Neutral hydrogen at an interstitial site (H_{i}) in Ti3Co5 (Pbam) (supercell of 32 atoms) was studied in r2SCAN+rVV10 (remark: doubtful), where its N(E) within ~0.4 eV of E_F equals 0.645 states/eV per atom, its spin polarization around the Fermi energy equals -3.67 %, its total spin moment m_s of the cell equals 15.7 μ_B and its largest atomic spin magnetic moment equals 1.533 μ_B.